DFT (r2SCAN) run on O vacancy near the amorphous Al2O3/amorphous SiO2 interface, 5.2 Å from interface 1 in a-Al2O3, coordinated by 4 Al (remark: one site in one model; a metastable level in HSE06; the glass itself may hold the carrier; not converged with the cell's size; the same calculation in HSE06 missed its lab check) finished: transition level above valence band of amorphous Al2O3 (-1/-2) = 4.04 eV